Task: estimate the PBEsol (partly with r²SCAN force constants) + T-matrix and Boltzmann transport result for Sb_Ga in GaN (charge state +1, 1 unpaired electron, free-carrier scattering neglected, directionally averaged) (remark: the same calculation in r2SCAN missed its lab check on dopants that give free carriers; the defect's scattering is probably a little low; leaves out scattering by the defect's spin or reorientation; rough, as it's largely extrapolated to long waves).
Answer: phononic thermal conductivity at 300 K with 1 × 10²¹ defects per cubic centimetre 22.2 W m-1 K-1

Task: estimate the HSE06 on r²SCAN geometries result for an In atom (neighbours O at 2.15, 2.17, 2.22 and 2.43 Å; H at 1.73 Å; nearest metal Ga at 3.17 Å; 1.73 Å from the defect) at an O vacancy holding two H (charge 0; as two H on metals; the missing O was bonded to 3 In and 1 Ga; nearest metals Ga at 1.8 Å, In at 2.3 Å, In at 2.4 Å, In at 2.5 Å and In at 3.6 Å) in amorphous In-Ga-Zn oxide (In:Ga:Zn = 10:1:1) (remark: such values missed their lab check, which had only other elements; a learned potential made the glass; includes a lasting rearrangement of the glass).
Answer: nuclear quadrupole interaction constant C_Q(¹¹⁵In) -410 MHz and quadrupolar asymmetry parameter ηQ 0.84

Task: estimate the r2SCAN result for I at a vacancy trap on the Ta sublattice of TaN in P-6m2 (6 N and 8 Ta around the iodine atom).
Answer: net Bader charge of iodine 0.44 e and I Bader volume 17.2 Å³

Task: estimate the HSE06 result for a complex of hydrogen with silicon-site boron close to where HfO2 meets (001)-oriented Si (in amorphous HfO2, 0.0 Å from interface 1, where the upper (001) face of Si meets HfO2) (remark: one site in one model; a metastable level; the passivant doesn't stay bonded at the defect; this method missed its lab check).
Answer: defect level (-1/-2) above EV of silicon 0.34 eV

Q: What does rev-vdW-DF2 give for the reaction Mo(cyclo[CCHCHCHCH])(Cp)* → Mo(Cp)* + cyclo[CCHCHCHCH]* on Si-terminated Mo5Si3(110)?
A: The Mo-C separation at the saddle point for the dissociating bond is 3.04 Å, the abs(ν_imag) at the TS, rigid slab is 147 cm-1, the q_ads(TS), net Bader charge is -0.35 e and the ZPE correction to Ea,fwd is -0.05 eV.

Task: estimate the RPBE at r²SCAN's lattice result for the (Si_Hf–N_O) defect complex in HfZrO4 in Pc (polar orthorhombic phase, Hf and Zr in alternate (001) planes, charge +3, at a 3-fold site of O, C1 symmetry, local vibrational mode: the 2nd highest of 2) (remark: its lab check passed, but had no case like this).
Answer: harmonic vibrational frequency 816 cm-1

Task: estimate the HSE06 result for interstitial Cl near the interface of amorphous Al2O3 on amorphous InGa3Zn2O8 (1.3 Å into the amorphous InGa3Zn2O8 from interface 2, bonded to 1 Ga + 1 In + 1 Zn at charge +1, bonded to 1 Ga + 1 Zn at charge -1) (remark: one site in one model; a metastable level; includes a wider rearrangement of the stack; the defect moves or rebonds away from this site; this method missed its lab check; includes rebonding).
Answer: ΔQ (0/-1) 26.1 amu^½ Å

Task: estimate the rev-vdW-DF2 result for the reaction SiHCl3* → SiHCl2* + Cl* on Si-terminated Mo3Si(110) precovered with 3.7 PF3 per nm² (1.35 nm² cell) (remark: not checked against measurements).
Answer: ΔE_rxn (species adsorbed separately) -0.44 eV

Q: What does harmonic transition-state theory on optB88-vdW//rev-vdW-DF2 give for N2H4* dissociation to NH2NH* + H* on CO/Mo(110) with 12.5 CO species/nm² (surface cell area 1.12 nm²) (remark: the same calculation in rev-vdW-DF2 missed its lab check on clean surfaces' barriers)?
A: The log10 of the forward rate constant in s⁻¹ at 200 °C is 0.3, the log10 of the forward rate constant in s⁻¹ at 300 °C is 2.6, the log10 of the forward rate constant in s⁻¹ at 400 °C is 4.2 and the lg(k_rev/s⁻¹) at 300 °C, site-normalised, unit coverages is -2.6.

Q: What does HSE06 on r²SCAN geometries give for a Ga atom (neighbours O at 1.81, 1.82 and 1.87 Å; nearest metal Ga at 2.80 Å; 1.83 Å from the defect) with the most spin in its sphere at an O vacancy with one H 2.5 Å away (charge 0; as H on metal; the missing O was bonded to 2 Ga and 1 Zn; the metals nearest to the vacant site are Ga at 1.7 Å, Ga at 1.8 Å, Zn at 2.4 Å, Ga at 2.9 Å and Ga at 3.1 Å) in amorphous Ga-Zn-O with Ga:Zn = 5:1 (remark: not checked against measurements; a learned potential made the glass; this method's Ga and In couplings were 30 to 70% too small in two measured radicals; the isotropic part lacks core polarization; this form is never the stable one in HSE06)?
A: The a_iso for ⁶⁹Ga is 1134 MHz, the ⁶⁹Ga principal hyperfine coupling (smallest in magnitude) is 1061 MHz, the ⁶⁹Ga hyperfine coupling Ayy (intermediate-magnitude principal value) is 1062 MHz and the principal ⁶⁹Ga hyperfine coupling constant of largest magnitude is 1279 MHz.

Task: estimate the r²SCAN ΔSCF on r²SCAN+rVV10 geometries result for an F atom (in F5W; bonded to W, and to Al of the surface; F-W 2.12 Å, F-surface Al 1.78 Å) of reacted WF6 (split into F5W (on Al and O) and F (on Al)) on bare amorphous Al2O3 (coverage 0.90 per nm²) (remark: its lab check passed, but had no case like this; one small patch, and a learned potential made the glass; other products may be lower; less sure, as electrons probably drifted into a level that the hole pulls down).
Answer: binding energy Eb of the fluorine 1s level with respect to the vacuum level of the surface without adsorbates (calibrated to one measured line) 692.68 eV

Q: What does r2SCAN give for the (Sn_C–B_C) defect complex in cubic diamond (C) (most stable configuration of each charge state) (remark: the pair may not be bound)?
A: The transition level ε(0/−1) measured from the VBM is 2.02 eV, the d(ET − EV)/dp, 0/-1 level is 5 meV/GPa and the pressure coefficient of the (0/-1) transition level relative to the conduction band, as depth below the CBM is 0 meV/GPa.

Task: estimate the PBEsol result for the band of the antisymmetric C-H stretch of CH3 bonded to O (2 modes per cell) at the reacting site after the step O-H* + Hf(MeCp)2Me(OMe) → O-Hf(MeCp)Me(OMe)* + MeCpH on α-cristobalite SiO2(101) with a single-silanol density of 4.9 nm⁻² (cell area 1.6 nm²) (remark: such values missed their lab check in r2SCAN+rVV10; the product may have lower forms).
Answer: intensity-weighted band center in the harmonic approximation 2999 cm-1

Task: estimate the optB88-vdW//rev-vdW-DF2 result for the reaction Al(CH3)3* → Al(CH3)2* + CH3* on Al-terminated θ-CuAl2(001) precovered with 2.2 Me-amd per nm² (1.83 nm² cell, Me-amd: N,N'-dimethylacetamidinate) (remark: this method puts whole depositions too far uphill; the layer has a lower arrangement that the search missed).
Answer: ΔE_rxn (species adsorbed separately) -0.31 eV

Q: What does HSE06 ΔSCF give for an O atom (bonded to 3 Al at 1.81 to 1.87 Å; 2.6 Å from the defect's centre; 1.5 Å into the amorphous Al2O3 from the interface) at an O vacancy with added F (charge +1; 1.0 Å into the amorphous InGaZn4O7 from the interface) in a stack of a-Al2O3/a-InGaZn4O7 stack (remark: atoms' shifts narrowly missed their lab check; one small model of the interface; includes a wider rearrangement of the stack)?
A: The core-level shift (CLS) of O 1s from its mean binding energy inside the pristine (defect-free) amorphous Al2O3 is 0.91 eV.

Task: estimate the r2SCAN result for the (H_i–Al_Ge) defect complex in quartz-type GeO2 (charge 0, C1 symmetry, local vibrational mode: the highest of 6, mainly a stretch of O-H).
Answer: harmonic vibrational frequency 3440 cm-1, harmonic wavenumber with deuterium substituted for the hydrogen atom of the defect 2506 cm-1 and harmonic LVM frequency with one ¹⁶O located 0.98 Å from the defect H replaced by ¹⁸O 3429 cm-1